Calculated properties

- subsurface F interstitial in CoSi2(110) (Co/Si termination), 1.2 F atoms/nm², most stable site 2.15 to 4.3 Å deep: BEEF-vdW on rescaled rev-vdW-DF2 geometries (remark: the same calculation in rev-vdW-DF2 missed its lab check on pure metals) E_abs of F (gas ref. HF − 0.5 H2, exothermic negative) 2.52 eV, relative energy vs. surface F 3.72 eV
- H at a subsurface interstitial site of Al-terminated θ-CuAl2(001), 1.4 H atoms/nm², most stable site 2.15 to 5 Å deep: r2SCAN+rVV10 on rescaled rev-vdW-DF2 geometries (remark: the same calculation in rev-vdW-DF2 missed its lab check on pure metals) dissolution energy of hydrogen (reference: 0.5 H2 gas, negative means exothermic) 0.45 eV, relative energy vs. surface H 0.49 eV
- interstitial S in the Ru(10-10) subsurface, 1.4 S atoms/nm², most stable site 2.15 to 4.3 Å deep: BEEF-vdW on rescaled rev-vdW-DF2 geometries (remark: the same calculation in rev-vdW-DF2 missed its lab check on pure metals; metastable, as a structure with a displaced host atom lies lower) E_abs (S reference: H2S(g) − H2(g), exothermic if < 0) 3.61 eV, relative energy vs. surface S 6.17 eV